* tetragonal ZrH2(112) on an orthorhombic GeAsSe(001) substrate: r2SCAN+rVV10 smallest cross-interface atomic separation 2.62 Å, interface dipole potential -1.56 eV
* cubic Si(100) on an orthorhombic antiperovskite Ba3GeO(010) substrate: r2SCAN+rVV10 smallest cross-interface atomic separation 1.67 Å
* P4/mmm MnPt(110) on R-3m RbHoSe2(10-14), fit 2: r2SCAN+rVV10 smallest cross-interface atomic separation 2.52 Å, interface dipole potential 1.30 eV
* hexagonal NbN(10-10) on a cubic AlAs(110) substrate: r2SCAN+rVV10 smallest cross-interface atomic separation 1.91 Å, interface dipole potential 0.742 eV
* fcc Pt(111) on a γ-Sr2GeSe4(010) substrate: r2SCAN+rVV10 smallest cross-interface atomic separation 2.39 Å, interface dipole potential 2.60 eV
* tetragonal BaNb4O6(100) on a cubic ZnS(110) substrate: r2SCAN+rVV10 smallest cross-interface atomic separation 2.04 Å, interface dipole potential -1.05 eV
* P-31m Ta2N(10-10) on Fm-3m CaF2(110): r2SCAN+rVV10 smallest cross-interface atomic separation 2.06 Å, interface dipole potential 2.22 eV
* P213 RhSi(100) on P42/mnm MgF2(100): r2SCAN+rVV10 smallest cross-interface atomic separation 2.48 Å, interface dipole potential 0.0252 eV
* cubic C(100) on a cubic InP(100) substrate, lattice match 2: r2SCAN+rVV10 smallest cross-interface atomic separation 1.81 Å
* P63/mcm Ti5Si3(10-10) on P-4m2 HgCdTe2(100) [zincblende (110)], fit 2: r2SCAN+rVV10 smallest cross-interface atomic separation 2.67 Å, interface dipole potential -0.635 eV
* P6/mmm AlB2(10-11) on F-43m InP(111)A, fit 4: r2SCAN+rVV10 smallest cross-interface atomic separation 1.90 Å, interface dipole potential -0.464 eV
* hexagonal AuSn(10-10) on a tetragonal AuI(001) substrate: r2SCAN+rVV10 smallest cross-interface atomic separation 3.51 Å, interface dipole potential 0.214 eV
* Fm-3m ZrB12(110) on Fm-3m ZrO2(110): r2SCAN+rVV10 smallest cross-interface atomic separation 1.45 Å, interface dipole potential 1.02 eV
* I4/mmm Pt2Si(100) on R-3c InF3(01-12): r2SCAN+rVV10 smallest cross-interface atomic separation 1.74 Å, interface dipole potential -0.264 eV
* fcc Al(100) on an antiperovskite Na3OCl(100) substrate: r2SCAN+rVV10 smallest cross-interface atomic separation 1.81 Å, interface dipole potential 2.87 eV
* I4/mcm Ir3Si(001) on Pca21 ZrO2(100): r2SCAN+rVV10 smallest cross-interface atomic separation 2.06 Å, interface dipole potential 0.460 eV
* tetragonal Pd4S(110) on a rock-salt LiF(100) substrate: r2SCAN+rVV10 smallest cross-interface atomic separation 2.25 Å, interface dipole potential 1.24 eV
* TaN(10-10) (P-62m) on an α-AlAsO4(0001) substrate: r2SCAN+rVV10 smallest cross-interface atomic separation 1.87 Å, interface dipole potential -0.943 eV
* P21/c MoO2(10-1) on Fddd Ag2SO4(001): r2SCAN+rVV10 smallest cross-interface atomic separation 2.19 Å, interface dipole potential -0.0118 eV
* cubic CoSi(100) on an orthorhombic BaCl2(100) substrate: r2SCAN+rVV10 smallest cross-interface atomic separation 2.27 Å, interface dipole potential 0.294 eV
* β-WP2(010) on a tetragonal MgH2(100) substrate, lattice match 2: r2SCAN+rVV10 smallest cross-interface atomic separation 1.46 Å, interface dipole potential 1.80 eV
* hexagonal Mg(0001) on a rhombohedral BaTiO3(11-20) substrate: r2SCAN+rVV10 smallest cross-interface atomic separation 2.01 Å, interface dipole potential 0.295 eV
* cubic VN(100) on a rhombohedral RbHoS2(0001) substrate: r2SCAN+rVV10 smallest cross-interface atomic separation 3.12 Å, interface dipole potential 1.93 eV
* F-43m GaP(100) on R-3c LaAlO3(01-12), fit 3: r2SCAN+rVV10 smallest cross-interface atomic separation 1.85 Å